Simulation summary

formula, space group, method, volume per atom [Å3/atom]
Ti5C2N3, C2/m, PBEsol, 9.5
Hf4CN3, C2/m, PBE, 11.9